First-principles data

Compound	Symmetry	Method	Average volume per atom [Å3/atom]
Cu2Li2TeO6	C2/m, no. 12	SevenNet-0 (machine-learned potential)	11.4